DFT results

Compound, Case, Functional, Bader charge of Ga (mean over 4 atoms 2.7 Å from the defect's centre) [e], Bader charge of P (mean over 11 atoms 3.9 Å from the defect's centre) [e]
cubic GaP, "substitutional Cl on the P site (Cl_{P}), in the q = +2 charge state", r2SCAN, 0.83, -0.78